DFT results

Task: estimate the PBEsol on r2SCAN+rVV10 geometries result for a polar orthorhombic Hf0.5Zr0.5O2(111) thin film (space group Pca2_1) with iridium (111) top and bottom electrodes shorted together (6 cation planes thick, ordered alloy, fcc Ir strained to fit the film, abrupt single-domain model, polarization counted from cubic fluorite, polarized from bottom to top, with one O vacancy in the outermost layer at the top interface, one per 45 Å², neutral cell) (remark: not checked against measurements).
Answer: uncorrected E_vac relative to O2 at 0 K 3.13 eV

Task: estimate the PBEsol with a finer k-mesh on r2SCAN+rVV10 geometries result for a wurtzite-phase AlN(0001) layer between two aluminum (111) contacts held at the same potential (8 cation planes thick, fcc Al strained to fit the film, abrupt single-domain model, polarized from bottom to top, with one N vacancy in the layer of cation plane 4 from the bottom, one per 58 Å², neutral cell) (remark: not checked against measurements; an electrode reconstructed).
Answer: uncorrected E_vac relative to N2 at 0 K 5.28 eV

Task: estimate the PBEsol on r2SCAN+rVV10 geometries result for a zero-bias MIM junction of FE ZrO2(111) (Pca2_1) with Ru(0001) on both sides (6 cation planes thick, hcp Ru strained to fit the film, abrupt single-domain model, polarization counted from cubic fluorite, polarized from bottom to top, with one O vacancy just above cation plane 4 from the bottom (by its place in the cubic fluorite), on a site that is threefold in the bulk, one per 46 Å², neutral cell) (remark: not checked against measurements; an energy is sensitive to spin).
Answer: uncorrected E_vac relative to O2 at 0 K 5.88 eV

Q: What does LDA on r2SCAN+rVV10 geometries give for a wurtzite-phase AlN(0001) layer between two tungsten (110) contacts held at the same potential (8 cation planes thick, bcc W strained to fit the film, abrupt single-domain model, polarized from bottom to top, with one N vacancy in the layer of cation plane 2 from the bottom, one per 42 Å², neutral cell) (remark: not checked against measurements)?
A: The uncorrected E_vac relative to N2 at 0 K is 5.18 eV.

Q: What does LDA on r2SCAN+rVV10 geometries give for a zero-bias MIM junction of FE Hf0.5Zr0.5O2(001) (Pca2_1) with Ru(0001) on both sides (8 cation planes thick, ordered alloy, hcp Ru strained to fit the film, abrupt single-domain model, polarization counted from cubic fluorite, polarized from bottom to top, with one O vacancy in the outermost layer at the top interface, one per 79 Å², neutral cell) (remark: not checked against measurements; the electrode is strained by up to 5.9%)?
A: The uncorrected E_vac relative to O2 at 0 K is 4.20 eV.